Calculated properties

Fe₃NiCr₈O₁₆ (P1) was studied in r2SCAN, where its net magnetic moment μ equals 0.36 μ_B/atom.
Within PBE, rutile NiF₂ is found to have a net magnetic moment μ of 0.00 μ_B/atom.
Within LDA, Ba2TiRuO6 (P4/mmm) (-1.5% biaxial strain in the (001) plane) (remark: doubtful) is found to have a net magnetic moment μ of 0.00 μ_B/atom.
CoNi3SiV3 (Pm) was studied in PBEsol, where its net magnetic moment μ equals 0.17 μ_B/atom.